Calculated properties

An O atom (of a hydroxyl; neighbours In at 2.19 Å (which has 6 O), In at 2.21 Å (6 O), In at 2.26 Å (6 O); H at 1.021 Å; 1.02 Å from the defect) at interstitial H (charge +1; as a hydroxyl; nearest metals Ga at 2.5 Å, Ga at 2.6 Å, In at 2.6 Å, In at 2.7 Å and In at 2.7 Å) in InGaZnO4 (amorphous, quench rate = 3 K/ps) was studied in r2SCAN (remark: not checked against measurements; a learned potential made the glass; without the cell's charged background, about 0.2 eV higher per unit of positive charge; with the core hole its sign may differ), where its initial-state oxygen 1s core-electron binding energy minus its mean value in the film without defects equals 0.39 eV and its initial-state O 1s core-level binding energy shift relative to the same atom in the defect-free structure equals 1.10 eV.